At the GGA-PBEsol level, Ag3NO4 [P-43n] shows a DOS near EF (about ±0.4 eV) of 0.205 states/eV per atom. According to BLYP, Cu12AlZnBi2 [No. 187] (-2.4% [11-20] uniaxial strain) has a DOS near EF (about ±0.4 eV) of 0.302 states/eV per atom. According to MS2, HfNbW2O8 [No. 12] has a DOS near EF (about ±0.4 eV) of 0.527 states/eV per atom. At the optB88-vdW level, WSnS3Te [No. 187] shows a DOS near EF (about ±0.4 eV) of 0.220 states/eV per atom. According to GGA-PBEsol, CdMn2O3 [No. 12] (spins antiparallel between neighbouring (010) planes) (remark: doubtful) has a DOS near EF (about ±0.4 eV) of 0.179 states/eV per atom. According to GFN1-xTB (tight binding), ordered Ta0.25Nb0.75S2 [No. 187] (remark: doubtful: it relaxed to a cell whose proportions differ from the given one's by over 8%) has a DOS near EF (about ±0.4 eV) of 0.903 states/eV per atom. At the GGA-PBE level, VW3Ge2Si6 [No. 8] (+2% (100) biaxial strain, out-of-plane dimension fixed) shows a DOS near EF (about ±0.4 eV) of 0.271 states/eV per atom. At the GGA-PBE level, Ti5Sn3 [No. 193] shows a DOS near EF (about ±0.4 eV) of 0.961 states/eV per atom. According to GFN1-xTB (tight binding), W2MoReS8 [No. 25] (remark: doubtful: it relaxed to a cell whose proportions differ from the given one's by over 8%) has a DOS near EF (about ±0.4 eV) of 0.229 states/eV per atom, a Hill-averaged shear modulus GH of 25.56 GPa, an E_Hill of 66.62 GPa and a Poisson's ratio (Hill) of 0.303. According to GGA-PBE, Zr2Pd5Zn5 [No. 8] (under biaxial strain of +0.8% in the (001) plane) has a DOS near EF (about ±0.4 eV) of 0.523 states/eV per atom, a strain energy per atom of 1.147 meV/atom and an average in-plane normal stress (+ tensile, − compressive) of 1.247 GPa. At the GGA-PBE level, Mo2HfTiO8 [No. 71] shows a DOS near EF (about ±0.4 eV) of 0.417 states/eV per atom, a spin polarisation of the electronic states near the Fermi level of 71.37 % and a max. atomic spin moment ms of 1.497 μB. According to rev-vdW-DF2, Mo3ReS5Se3 [No. 156] (+2.4% [11-20] uniaxial strain) has a DOS near EF (about ±0.4 eV) of 0.298 states/eV per atom, a strain energy per atom of 4.915 meV/atom and an axial stress under uniaxial loading (tensile positive) of 3.325 GPa. According to rev-vdW-DF2, TaHf3Se2Te6 [P3m1] has a DOS near EF (about ±0.4 eV) of 0.494 states/eV per atom. According to PBE+D3(BJ), W3SnS6Se2 [No. 6] (under biaxial strain of +2% in the (001) plane) has a DOS near EF (about ±0.4 eV) of 0.183 states/eV per atom, a strain energy per atom of 9.896 meV/atom and an average in-plane normal stress (+ tensile, − compressive) of 4.074 GPa. According to GGA-PBEsol, Nb3Te4 [No. 176] has a DOS near EF (about ±0.4 eV) of 0.433 states/eV per atom, a Hill-averaged shear modulus GH of 43.77 GPa, an E_Hill of 108.4 GPa, an elastic stiffness coefficient c11 of 105.5 GPa, an elastic stiffness coefficient c12 of 34.19 GPa and an elastic stiffness coefficient c13 of 54.02 GPa. According to WC, La2Zn17 [No. 166] has a DOS near EF (about ±0.4 eV) of 0.277 states/eV per atom. At the GGA-PBEsol level, YFe2 [No. 194] (under biaxial strain of +2.25% in the (0001) plane) shows a DOS near EF (about ±0.4 eV) of 1.054 states/eV per atom, a spin polarisation of the electronic states near the Fermi level of -17.66 %, a max. atomic spin moment ms of 1.832 μB, a strain energy per atom of 8.262 meV/atom and an average in-plane normal stress (+ tensile, − compressive) of 3.562 GPa. Measurements on unstrained YFe2 (MgCu2 type, Fd-3m) find an ordered moment of 1.77 μB (for Fe). According to GGA-PBE, Au5Ag6In3 [P3m1] (-2.25% biaxial strain in the (0001) plane) (remark: doubtful) has a DOS near EF (about ±0.4 eV) of 0.259 states/eV per atom. According to r²SCAN, Mn2RuPtAs2 [No. 31] has a DOS near EF (about ±0.4 eV) of 0.447 states/eV per atom, a spin polarisation of the electronic states near the Fermi level of -1.46 % and a max. atomic spin moment ms of 3.687 μB. According to LAK, Sr2PdAu3Ge4 [No. 24] has a DOS near EF (about ±0.4 eV) of 0.371 states/eV per atom. At the revPBE level, V3N5 [No. 63] shows a DOS near EF (about ±0.4 eV) of 0.127 states/eV per atom. According to GGA-PBE, Ta4WVC6 [No. 156] (constrained to the Ta4WZrC6 lattice) has a DOS near EF (about ±0.4 eV) of 0.414 states/eV per atom. At the PBE+D3(BJ) level, Nb2W2S7Se [No. 6] (-1.2% [100] uniaxial strain) (remark: doubtful) shows a DOS near EF (about ±0.4 eV) of 0.450 states/eV per atom. At the DFT-LDA level, Co3IrSi8 [C2/m] shows a DOS near EF (about ±0.4 eV) of 0.351 states/eV per atom. According to PBE+D3(BJ), AuCu9Ga2 [No. 156] (under biaxial strain of +0.8% in the (0001) plane) (remark: doubtful) has a DOS near EF (about ±0.4 eV) of 0.323 states/eV per atom. According to GGA-PBEsol, Co2NiSi6 [No. 15] has a DOS near EF (about ±0.4 eV) of 0.233 states/eV per atom and a relative energy E_rel (reference: Immm ordering) of -0.030 meV/atom. At the DFT-LDA level, Ag2ZnIn2S5 [P3m1] (+1.5% biaxial strain in the (0001) plane) shows a DOS near EF (about ±0.4 eV) of 0.327 states/eV per atom. At the GGA-PBE level, NbMo7N8 [No. 156] (-1% [0001] uniaxial strain) shows a DOS near EF (about ±0.4 eV) of 0.435 states/eV per atom, a strain energy per atom of 1.964 meV/atom and an axial stress under uniaxial loading (tensile positive) of -5.975 GPa. At the WC level, Na4Fe3ZnAs4 [No. 25] (+1% [100] uniaxial strain) shows a DOS near EF (about ±0.4 eV) of 0.653 states/eV per atom, a spin polarisation of the electronic states near the Fermi level of -30.84 % and a max. atomic spin moment ms of 2.437 μB. According to WC, Cu2CoSnSe4 (copper cobalt tin selenide) [No. 42] (+2.25% shear, axes [100] and [010]) has a DOS near EF (about ±0.4 eV) of 0.501 states/eV per atom and a max. atomic spin moment ms of 1.745 μB. At the GGA-PBE level, Li13Sn5 [P-3m1] (-1.6% uniaxial strain along [1-100]) shows a DOS near EF (about ±0.4 eV) of 0.183 states/eV per atom. At the vdW-DF level, CoAgNi [P3m1] (-0.75% uniaxial strain along [0001]) (remark: doubtful) shows a DOS near EF (about ±0.4 eV) of 1.202 states/eV per atom, a max. atomic spin moment ms of 1.755 μB, a strain energy per atom of 0.451 meV/atom and an axial stress under uniaxial loading (tensile positive) of -1.302 GPa.